r²SCAN run on Sn₂RuLa [Cmcm] finished: stiffness matrix element C44 = 44.2 GPa, stiffness matrix element C55 = 76.3 GPa, stiffness matrix element C66 = 32.6 GPa
r2SCAN+rVV10 run on C₁₆H₂₀CuN₁₄ [P1̄] finished: stiffness matrix element C44 = 4.8 GPa, stiffness matrix element C55 = 6.0 GPa, stiffness matrix element C66 = 8.9 GPa, stiffness matrix element C14 = -2.2 GPa, stiffness matrix element C15 = -2.9 GPa, stiffness matrix element C16 = 6.8 GPa
r²SCAN run on CaAl2SiO6 [C2/c] finished: stiffness matrix element C11 = 103 GPa, stiffness matrix element C12 = 60.2 GPa, stiffness matrix element C13 = 33.9 GPa, stiffness matrix element C22 = 68.6 GPa, stiffness matrix element C23 = 22.9 GPa, stiffness matrix element C33 = 182 GPa
r²SCAN run on GaVTa [Imma] finished: stiffness matrix element C44 = 144 GPa, stiffness matrix element C55 = 125 GPa, stiffness matrix element C66 = 120 GPa